First-principles data

SiGe₄C (P3m1) was studied in GAM, where its energy of formation equals 0.48 eV per atom.
Within PBEsol, CdMg2Zn2S2Te3 (Cm) is found to have a volume of 26.9 Å³ per atom.
LaTiTaO₆ (P-31c) (+1% biaxial strain in (0001), no Poisson relaxation) was studied in DD-PBE0, where its calculated band gap equals 5.68 eV.
Y₂ScAlN₄ (Pmmm) was studied in DD-r2SCANH, where its calculated band gap equals 1.54 eV.
Within LDA, Sr₂SeH₂ (I4/mmm) (shear strain of +6.75% between the [110] and [001] directions) is found to have an energy relative to the unstrained cell of 5.962 meV/atom and a shear stress of 1.550 GPa.
Within PET-MAD-S 1.6 (machine-learned potential), Zr6Ag3Al2In (Cmmm) is found to have a shear modulus (Hill average) of 35.94 GPa, a Young's modulus (Hill average) of 96.43 GPa, a highest zone-centre vibration of the computed cell of 295.9 cm⁻¹, an energy of mixing from Zr2AgAl and Zr2AgIn in the P4/mmm structure of 10.63 meV/atom, a Poisson's ratio (Hill average) of 0.341 and a longitudinal speed of sound in a polycrystal of 4.542 km/s.
Within HSE06, B4 zinc(II) oxide (shear strain of +4.5% between the [0001] and [11-20] directions) is found to have a calculated band gap of 2.46 eV. In experiments on unstrained ZnO (P63mc), the band gap is 3.2 eV (bulk).
Within PET-MAD-S 1.6+D3(BJ) (machine-learned potential), Ca₃Cd₂Cu₂As₄ (P-3m1) (ε_biax = -2.25% in the (11-20) plane) is found to have a volume of 20.5 Å³ per atom.
Within MACE-MPA-0 (machine-learned potential), LaRuNiP2 (I-4m2) (remark: without LO-TO splitting) is found to have a top optical phonon of 312 cm⁻¹.
NbSbP₂O₁₀ (P4mm) (ε_biax = +1.6% in the (001) plane) was studied in PBEsol, where its energy relative to the unstrained cell equals 6.865 meV/atom and its mean in-plane stress, positive in tension equals 5.744 GPa.
Within PET-OMAD-S (machine-learned potential), HfPd₂Si₂ (I4/mmm) is found to have a volume of 15.3 Å³ per atom.
Sr4ZnAu (P4/mmm) was studied in r2SCAN, where its volume equals 38.2 Å³ per atom.
Rb2HfBr4I2 (C2/m) was studied in MS-PBEl, where its energy of formation equals -1.58 eV per atom.
WPt₂Ni (P4/mmm) was studied in PBEsol+DMFT, where its largest lasting moment of a d shell in the paramagnet equals 0.149 μB, its largest instantaneous moment of a d shell equals 1.043 μB and its mass enhancement of the quasiparticles equals 1.129.
Sn₂CSi (C2) was studied in MS0, where its volume equals 20.1 Å³ per atom.
Within EAM (force field), AlPd3 (Pm-3m) (remark: without LO-TO splitting) is found to have a top optical phonon of 277 cm⁻¹.